Calculated properties

CuAl2 (I4/mcm), Mn–Mn solute pair (both atoms on Cu lattice sites), theta-phase crystal structure, 96 atomic sites per supercell
functional: DFT-r2SCAN
remark: not checked against measurements; the functionals find different magnetic states; only an order of magnitude, with no vibrational entropy
log10 of the equilibrium association constant K = [XY]/([X][Y]) in dilute solution at 100 °C (pair and free-solute concentrations per host atom): 3.3
log10 of the equilibrium association constant K = [XY]/([X][Y]) in dilute solution at 400 °C (pair and free-solute concentrations per host atom): 2.1

a-InGaO (In:Ga = 1:5), O atom (bonded to 1 In and 2 Ga; 1.44 Å from the defect) at an O vacancy holding one H (charge -1; as H on metal; the missing O was bonded to 3 Ga; nearest metals Ga at 1.7 Å, Ga at 1.8 Å, Ga at 2.2 Å, In at 3.2 Å and Ga at 3.4 Å)
functional: LAK on r2SCAN geometries
remark: such values missed their lab check; a learned potential made the glass; metals trap two of the electrons, and in HSE06 such forms are almost never as stable as charge +1
oxygen-17 quadrupolar coupling C_Q: -5.24 MHz

amorphous SiO2 on β-Ga2O3(001), O atom (bonded to 2 Si at 1.60 to 1.61 Å with an angle of 134°; 6.0 Å into the amorphous SiO2 from the interface) in a stack
functional: r2SCAN ΔSCF on HSE06 geometries
remark: atoms' shifts narrowly missed their lab check; one small model of the interface; includes this model's interface dipole
shift in the oxygen 1s binding energy from its average in the interior of the beta-Ga2O3: 0.75 eV

alpha-cristobalite SiO2 (101) surface, single silanol coverage 4.9 /nm², reaction O-Y(MeCp)2* + O3 → O-Y(MeCp)(MeCpO3)* (oxidant's insertion; following O-H* + Y(MeCp)3 → O-Y(MeCp)2* + MeCpH; the grafted Y is bonded to one O and one OH of the surface), periodic surface cell, 1.63 nm²
functional: r2SCAN+rVV10
remark: not checked against measurements; an electron probably moves on adsorption; its electronic state is in doubt; the surface has already gained unpaired spins
pre-reaction adsorption energy, negative when bound: -0.84 eV